First-principles data

| formula | system | functional | remark | result |
|---|---|---|---|---|
| a 4-atom Sn cluster on Mo(110) | lowest heaped or upright form | r2SCAN+rVV10 | - | smallest Sn-Sn separation within the cluster 2.92 Å; shortest interatomic distance to Mo in the surface 2.69 Å; cluster net charge from Bader analysis -0.32 e; cluster net spin magnetic moment from Hirshfeld analysis 0.0 Bohr magnetons; cluster–support adhesion energy, E_adh (gas-phase cluster fixed in the adsorbed geometry as reference, positive for binding) 9.59 eV |
| Sn_3 cluster adsorbed on the α-cristobalite SiO2(101) surface at a coverage of 4.9 single silanols/nm² | lowest in energy among the flat-lying isomers | r2SCAN+rVV10 | the flat form isn't level | smallest Sn-Sn separation within the cluster 2.68 Å; shortest interatomic distance to H in the surface 2.95 Å; cluster net charge from Bader analysis 0.15 e; cluster net spin magnetic moment from Hirshfeld analysis 0.1 Bohr magnetons; cluster–support adhesion energy, E_adh (gas-phase cluster fixed in the adsorbed geometry as reference, positive for binding) 0.61 eV |